{"compound": "monoclinic C16H11BrO", "space_group": "P21/c", "system": "pressurized to 1 GPa", "method": "rVV10", "directionally averaged hole effective mass (harmonic mean) [mₑ]": 3.376}
{"compound": "orthorhombic HfTa2C", "space_group": "Cmmm", "system": "Cmmm ordering, 67% unlike pairs", "method": "BEEF-vdW", "electronic density of states near the Fermi level (within about 0.4 eV) [states/eV per atom]": 0.506}
{"compound": "monoclinic Cs2Mg2KTlTe4", "space_group": "Cm", "system": "[100]–[010] shear strain: +3%", "method": "PBEsol", "remark": "doubtful", "average electron effective mass [mₑ]": 0.41}
{"compound": "tetragonal Nb5Ge3", "system": "under biaxial strain of +1% in the (100) plane", "method": "GAM", "computed band-gap energy [eV]": 0.00, "experiment": "unstrained Nb5Ge3 (I4/mcm): band gap = 0 eV (a metal, no gap)"}
{"compound": "trigonal PS2", "space_group": "P-3m1", "system": "in the AsS2 lattice", "method": "LDA (VWN)", "electronic density of states near the Fermi level (within about 0.2 eV) [states/eV per atom]": 0.457, "average Fermi velocity [10⁵ m/s]": 5.461}
{"compound": "tetragonal SrPbSn2O6", "space_group": "P4/nbm", "method": "r2SCAN", "average electron effective mass [mₑ]": 0.44}
{"compound": "monoclinic ordered Cd0.75Zn0.25Te0.5Se0.5", "space_group": "Pm", "system": "P1 ordering, 58% unlike pairs", "method": "PET-OMAD-S (machine-learned potential)", "aggregate shear-wave velocity VS [km/s]": 1.674, "θD^el [K]": 181.3}
{"compound": "monoclinic Au2CdPbS3Te", "space_group": "Cm", "method": "LDA", "remark": "doubtful: it includes the strain energy of another functional's geometry", "formation energy [eV per atom]": -0.14}
{"compound": "tetragonal MnCoGe", "space_group": "I4mm", "method": "PBEsol", "formation energy [eV per atom]": -0.04}
{"compound": "Ta7VC4", "space_group": "Pm", "method": "SCAN", "electronic density of states near the Fermi level (within about 0.4 eV) [states/eV per atom]": 0.282}
{"compound": "orthorhombic Zr2MnIr2ZnAl2", "space_group": "Fmm2", "method": "PBEsol", "V/N [Å3/atom]": 15.2}
{"compound": "monoclinic SrTi3O7", "space_group": "P21/m", "system": "-1% axial strain in the [100] direction", "method": "HSE06", "computed band-gap energy [eV]": 3.99}